DFT results

| Formula | System | Theory | Remark | ¹⁷O quadrupole coupling constant (C_Q) [MHz] |
|---|---|---|---|---|
| amorphous InGaZnO4 | O atom (bonded to 1 In, 1 Ga and 2 Zn at 1.86 to 2.26 Å), quenched structure 3, no defects | HSE06 on r2SCAN geometries | such values missed their lab check; a learned potential made the glass | -2.85 |